The etch step *Al + *OH + HF(g) + NH3(g) → *Al-F + H2O(g) + NH3(g) (HF turning OH into H2O, with NH3 as the proton's relay) on AlN(0001), with OH on three in four of the top Al atoms and H2O on the rest (1.00 nm² cell) was studied in rev-vdW-DF2//r2SCAN+rVV10 (remark: not checked against measurements; a better way to the gas may need less; other bonds change too; the polar slab has an unscreened field; the surface is metastable, as it has a lower form), where its E_des (both gaseous products together) equals 1.26 eV. a 3-atom Mo cluster on Ru(0001), with a full layer of H in fcc hollows (lowest-energy configuration found, surface reaction allowed) was studied in PBEsol (remark: the same calculation in r2SCAN+rVV10 missed its lab check; it reacts with the surface, and a lower structure may well be missing), where its island binding energy per atom with respect to well-separated adatoms (> 0 if bound) equals 1.50 eV, its formation energy per atom with respect to bulk metal equals 1.08 eV and its E_bind per atom, free-atom reference (positive = stable) equals 6.04 eV.